First-principles data

[r²SCAN] CrB (chromium monoboride) in Cmcm, (010) facet, outermost layer Cr, subsurface B: WF = 4.34 eV; vs lab value: CrB (Cmcm): work function 3.03 eV (298 K)
[r²SCAN] LiNbO3-type zinc metatitanate (11-20), outermost layer 2 O, subsurface O: outward relaxation of surface O atoms relative to the slab center = -0.08 Å
[r²SCAN+rVV10 with HSE06 band edges] Bi4In2S9 in P-3c1, V_{In}: transition level (3+/+) above Ev = 0.37 eV, transition level (3+/+) below Ec = 0.89 eV, transition level (+/3-) above Ev = 0.48 eV, transition level (+/3-) below Ec = 0.78 eV
[r²SCAN+rVV10] BaLaIr in R-3m: volume per atom = 37.7 Å^3/atom